Computed values

At the r²SCAN level, an O atom (bonded to 1 In, 1 Ga and 1 Zn at 1.82 to 2.10 Å) in a-InGaZnO4 (cooling rate 3 K/ps) (defect-free, quenched sample 5) (remark: such values missed their lab check; a learned potential made the glass) shows a ¹⁷O quadrupolar coupling constant C_Q of 3.58 MHz and a quadrupolar asymmetry parameter ηQ of 0.62.